Compound; Symmetry; System; Functional; Remark; Result
Ga5Ag2Mg; Pbam, no. 55; Si atom occupying a Ga lattice site (site 2 of 3), site fraction 1/20; DFT-HSE06; -; density of electronic states g(E) within roughly 0.4 eV on either side of the Fermi level 0.274 states/eV per atom
AlCrTaC; P6_3mc, no. 186; -; DFT-PBEsol; -; frequency of the lowest Γ-point optical mode (negative values denote imaginary frequencies) 72.96 cm^-1
PdPt3P2Te6; C2/m; -; DFT-r2SCAN; -; volume per atom 23.6 A^3/atom
SnPdMgLi; F-43m, no. 216; (110) slab, d_slab = 6.8 Å; DFT-PBEsol; -; surface energy σ 0.98 J/m2
AlIn2; C2/c, no. 15; -; TASK; doubtful; density of electronic states g(E) within roughly 0.4 eV on either side of the Fermi level 0.370 states/eV per atom
Ca2NiC2; P-3m1; -; MVS; -; density of electronic states g(E) within roughly 0.2 eV on either side of the Fermi level 0.480 states/eV per atom
NiMo7; Im-3m, no. 229; -; DFT (LDA); -; density of electronic states g(E) within roughly 0.4 eV on either side of the Fermi level 0.899 states/eV per atom
CuLiNaF6; P312, no. 149; (11-20) slab, d_slab = 5.0 Å; DFT-HSE06; -; calculated E_gap 3.95 eV
Zn8PdCa3; C2/m, no. 12; Cd atom occupying a Ca lattice site (16-fold site), site fraction 1/9; DFT-HSE06; -; density of electronic states g(E) within roughly 0.4 eV on either side of the Fermi level 0.332 states/eV per atom
AuPd2Zr; I4/mmm, no. 139; -; DFT-PBEsol; -; volume per atom 16.3 A^3/atom
MoCoNi; P3m1; (11-20) surface, 6.5 Å film; DFT-PBEsol; -; net magnetic moment μ 0.34 μB/atom
AlCu2Pt; F-43m, no. 216; -; DFT-HSE06; -; calculated E_gap 0.00 eV